* hexagonal ScRh₆Ge₄(213̄1) surface (P6̄m2, no. 187): DFT-r2SCAN surface energy 1.77 J/m²
* monoclinic RbV₃O₈(1 0 1̄) surface (P2₁/m, no. 11): DFT-r2SCAN surface energy 0.33 J/m²
* GaAl4Sb5 (Imm2), (100) surface: r²SCAN+rVV10 surface energy 0.75 J/m²
* rhombohedral HgIn₄As₄Se(112̄0) surface (R3m, no. 160): r²SCAN+rVV10 surface energy 0.61 J/m²
* tetragonal CaZn₁₁(1 1 2) surface (I4₁/amd, no. 141): DFT-r2SCAN surface energy 1.18 J/m²
* orthorhombic Th₅Ge₄Se(0 0 1) surface (Immm, no. 71): DFT-r2SCAN surface energy 1.13 J/m²
* trigonal Ti₃C₂(101̄3) surface (P3̄m1, no. 164): DFT-r2SCAN surface energy 2.05 J/m²
* orthorhombic La₄SiO₂(0 4 1) surface (Cmcm, no. 63): DFT-r2SCAN surface energy 0.84 J/m²
* orthorhombic SrNi₂P₄(1 3 3) surface (Fddd, no. 70), NSP calculation: DFT-r2SCAN surface energy 0.90 J/m²
* orthorhombic Ti₂AlSi₃(1 1 3) surface (Amm2, no. 38): r²SCAN+rVV10 surface energy 1.93 J/m²
* orthorhombic Sc₇Al₃(1 0 5) surface (Immm, no. 71): DFT-r2SCAN surface energy 1.29 J/m²
* trigonal MgZn₄O₅(112̄1) surface (P3m1, no. 156): DFT-r2SCAN (remark: may be polar) surface energy 1.36 J/m²
* monoclinic Ti₆In₂O(2 2 1̄) surface (C2/m, no. 12): DFT-r2SCAN surface energy 1.64 J/m²
* L21 Co₂ZrAl(3 3 1) surface: DFT-r2SCAN surface energy 2.44 J/m²
* cubic BaSrZrSnO₆(1 0 0) surface (F4̄3m, no. 216): DFT-r2SCAN surface energy 1.20 J/m²
* tetragonal Ba₂S₃(1 0 1) surface (I4₁md, no. 109): DFT-r2SCAN (remark: may be polar) surface energy 0.54 J/m²
* monoclinic Tl₂PbZrS₄(1 0 0) surface (C2/c, no. 15): DFT-r2SCAN (remark: may be polar) surface energy 0.66 J/m²
* tetragonal Mg₂CdZnSe₄(1 1 4) surface (I4̄2m, no. 121): DFT-r2SCAN surface energy 0.64 J/m²
* hexagonal Cd₂Ti₃O₈(112̄1) surface (P6₃mc, no. 186): DFT-r2SCAN surface energy 1.02 J/m²
* hexagonal Zr₆NiGa₂(213̄0) surface (P6̄2m, no. 189): DFT-r2SCAN surface energy 1.84 J/m²
* hexagonal ZrAgZn(112̄4) surface (P6₃/mmc, no. 194): DFT-r2SCAN surface energy 1.50 J/m²
* monoclinic Ag₂SbSe₃(1 3 1̄) surface (C2/m, no. 12): r²SCAN+rVV10 (remark: perhaps lowered by a distortion) surface energy 0.20 J/m²
* trigonal YIr₂O₆(0001) surface (P3̄1m, no. 162): DFT-r2SCAN surface energy 1.02 J/m²
* 1T-GeTe₂(112̄2) surface (P3̄m1, no. 164): r²SCAN+rVV10 surface energy 0.20 J/m²
* orthorhombic ZnSiAsP(1 0 1) surface (I2₁2₁2₁, no. 24): r²SCAN+rVV10 surface energy 1.10 J/m²
* rhombohedral Zr₆CN₃(011̄5) surface (R3, no. 146): r²SCAN+rVV10 surface energy 2.45 J/m²
* Ag2AsSe3 (P-1), (101) surface: DFT-r2SCAN surface energy 0.20 J/m²
* trigonal W₂SeS₃(011̄3) surface (P3m1, no. 156): r²SCAN+rVV10 (remark: may be polar) surface energy 1.28 J/m²
* tetragonal PrCr₂Si₂C(0 0 1) surface (P4/mmm, no. 123): DFT-r2SCAN surface energy 1.56 J/m²
* orthorhombic Ba₂ThS₄(1 0 1) surface (Pbam, no. 55): r²SCAN+rVV10 surface energy 0.73 J/m²
* cubic KMgBO₃(2 0 1) surface (P2₁3, no. 198): DFT-r2SCAN surface energy 0.84 J/m²
* D019 Ti3In (P63/mmc), (0001) surface: DFT-r2SCAN surface energy 1.86 J/m²